First-principles data

| Formula | Symmetry | Theory | Absorption cross section per particle volume (C_abs/V) for a small sphere immersed in water, 400 to 700 nm [μm²/μm³] | Absorption cross section per particle volume (C_abs/V) for a small sphere immersed in water, 700 to 1350 nm [μm²/μm³] |
|---|---|---|---|---|
| hexagonal VTi6Te2 | P-62m, no. 189 | DFT-r2SCAN | 13 | 4.4 |
| ScHfRh2 | Fm-3m | DFT-r2SCAN | 20 | 8.7 |